| crystal | system | functional | largest angle subtended at Mo by two O atoms [deg] |
|---|---|---|---|
| gaseous MoO2Cl(OtBu)⁻ | doublet, anion of: (tert-butoxo)chlorodioxomolybdenum | ωB97X-D3(BJ) | 117 |